Computed values

| compound | system | functional | remark | vertical CTL from q = -2 to q = -1 with respect to the InP VBM [eV] | ΔQ (-1/-2) [amu^½ Å] |
|---|---|---|---|---|---|
| In vacancy near the Al2O3/InP(001) interface with In termination | depth 0.2 Å into InP from interface 1 (top cation-terminated InP(001)/Al2O3 interface), bonded to 3 O and 2 P | DFT-HSE06 | one site in one model; one charge is only metastable; includes a wider rearrangement of the stack; not converged with the cell's size; a charge may be bound only by the small cell; this method missed its lab check; includes rebonding | 0.29 | 20.2 |